DFT results

We ran rev-vdW-DF2 on the band of the Si-O stretch of O bonded to La and Si (the lower in wavenumber of 2 such; one mode per cell) at the reacting site before the step La-O-H* + HfCl4 → La-O-HfCl3* + HCl (earlier: LaCp3 binds at O-H and loses Cp as CpH, then H2O replaces the grafted group's Cp with OH, releasing CpH (twice)) on α-cristobalite SiO2(101) with 4.9 single silanols per nm² (1.6 nm² cell) (remark: not checked against measurements; other bonds also changed, which the equation doesn't show) and found that its infrared band strength per cell for out-of-plane polarisation is 0.1 km/mol.

When the band of the antisymmetric C-H stretch of CH3 bonded to N (2 modes per cell) at the reacting site after the step SiMe3(NMe2) → SiMe3* + NMe2* on pristine Mo(110) (cell area 1.1 nm²) is calculated with r²SCAN+rVV10 (remark: not checked against measurements; the product may have lower forms), the infrared band strength per cell for out-of-plane polarisation is 3.2 km/mol.

We ran DFT-PBEsol on the band of the antisymmetric C-H stretch of CH3 bonded to N (the highest in wavenumber of 3 such; 5 modes per cell) at the reacting site after the step N-H* + Hf(NMe2)4 → N-Hf(NMe2)3* + HNMe2 on β-Si3N4(10-10) surface terminated with 4.5 NH2 and 4.5 NH per nm² (cell area 1.3 nm²) (remark: not checked against measurements; the product may have lower forms) and found that its infrared band strength per cell for out-of-plane polarisation is 17 km/mol.

We ran r²SCAN+rVV10 on the band of the symmetric Ge-H stretch of GeH3 bonded to Ge (one mode per cell) at the reacting site after the step Ge2H6(g) → Ge2H5* + H* (at the two atoms of one dimer (bare Ge and bare Ge)) on otherwise H-covered Si(001)-2×1 (2.4 nm² cell) (remark: not checked against measurements; the product may have lower forms) and found that its infrared band strength per cell for out-of-plane polarisation is 0.2 km/mol.